Calculated properties

Compound & Space group & Functional & Principal refractive index at 589 nm (axis inclined 57° to c) & Refractive index along the b axis at 589 nm & n(589 nm) at 22° from the a axis \\
\hline
La2ZnPdO6 & P21/c & r2SCAN shifted to the HSE06 gap & 2.61 & 2.63 & 2.64 \\